We ran r²SCAN on LiAgF$_3$ [Cmmm] and found that its energy to give off F2 is 3.31 eV per molecule and its mass that the first step gives off as F2 is 7.4 %.